1. LiCrSe2 (space group P-3m1, No. 164), (10-10)-oriented surface, 9.5 Å thick: r2SCAN+rVV10 net magnetic moment μ 0.8 μB/atom
2. Cu2ZnO4 (space group R3m, No. 160): HISS average DOS within approximately ±0.4 eV of the Fermi level 0.297 states/eV per atom
3. Ti2Fe3Pt4 (space group C2/m, No. 12): EAM (force field) (remark: without LO-TO splitting) highest optical phonon frequency at Γ 277 cm-1
4. TaSn2PtSe8 (space group Pm, No. 6): r2SCAN+rVV10 (remark: doubtful: it includes the strain energy of another functional's geometry) E_form -0.5 eV atom⁻¹
5. Zn5S4Se (space group I-4m2, No. 119), (100)-oriented surface, 3.8 Å thick: PBEsol+D3(BJ) ionisation energy 6.0 eV
6. Ti5Ru4Ga (space group P4/mmm, No. 123), neutral ruthenium vacancy (site 2 of 2), supercell size: 40 atoms: r2SCAN-L average DOS within approximately ±0.4 eV of the Fermi level 0.514 states/eV per atom
7. SrAuZn3 (space group I4mm), neutral Sr vacancy, 25-atom cell, from the pure elements: PET-MAD-S 1.6 (machine-learned potential) defect formation enthalpy ΔHf 3.1 eV
8. Mg2CdZnO4 (space group Pm), Ag substituting for Cd (site 1 of 2), 1 in 4: PBEsol+D3(BJ) net μ_spin per cell 0.998 μB, highest spin magnetic moment among all atomic sites 0.319 μB